Q: What does HSEsol give for a (010) thin film of Au4CuGa (about 11 Å thick ({001} on the underlying tetragonal axes), with Ag for the outermost Au) (remark: doubtful)?
A: The E_vac − E_F is 4.35 eV.

Q: What does HSE give for the Zr2Co2Al (010) surface (Immm, orthorhombic) (13.0 Å film)?
A: The E_vac − E_F is 3.97 eV.

Task: estimate the GGA-PBEsol result for a (100) thin film of SrScIn (about 7 Å thick (on the ordered crystal's own axes), with Mg for the outermost In).
Answer: E_vac − E_F 3.01 eV

Task: estimate the HSE result for the CaMg5Sn6 (010) surface (C2/m, monoclinic) (7.2 Å film).
Answer: E_vac − E_F 4.03 eV

Q: What does SOGGA give for the Au2Al (100) surface (Pnma, orthorhombic) (6.8 Å film)?
A: The E_vac − E_F is 4.60 eV.

Task: estimate the DFT-LDA result for the (100) surface of Ru2PtCuAl2 (Cmmm) (8.3 Å film).
Answer: E_vac − E_F 5.16 eV

Q: What does HSE give for a (010) film of RuIrCo3 (about 7 Å thick (on the ordered crystal's own axes)) (remark: doubtful)?
A: The E_vac − E_F is 4.43 eV.

Q: What does r²SCAN+SOC give for the (110) surface of Ca3Ag2Zn (P4/mmm) (5.1 Å film)?
A: The E_vac − E_F is 2.78 eV.

Task: estimate the GGA-PBEsol result for the (111) surface of L12 Mn3Sb (Pm-3m) (4.3 Å film).
Answer: E_vac − E_F 4.50 eV

Q: What does r²SCAN+rVV10 give for the (11-20) surface of Pt2PdNi4 (R3m) (4.0 Å film)?
A: The E_vac − E_F is 4.64 eV.

Task: estimate the GGA-PBEsol result for a (001) thin film of CaGaAl2 (about 11 Å thick (on the ordered crystal's own axes), with Mg for the outermost Al).
Answer: E_vac − E_F 3.27 eV

Q: What does r²SCAN+D4 give for the (001) surface of AgAl6 (I4/mmm) (13.7 Å film)?
A: The E_vac − E_F is 4.42 eV.

Task: estimate the HSE result for the MgScCuZn (110) surface (F-43m, cubic) (6.8 Å film).
Answer: E_vac − E_F 3.82 eV

Q: What does r²SCAN give for the Sc5S6 (010) surface (C2/m, monoclinic) (5.4 Å film)?
A: The E_vac − E_F is 3.42 eV.

Q: What does rev-vdW-DF2 give for the TaNb4Ge3 (101) surface (I4/mcm, tetragonal) (9.1 Å film)?
A: The E_vac − E_F is 4.37 eV.

Q: What does GGA-PBEsol give for the (010) surface of CaZr5N6 (C2/m) (9.7 Å film)?
A: The E_vac − E_F is 2.90 eV.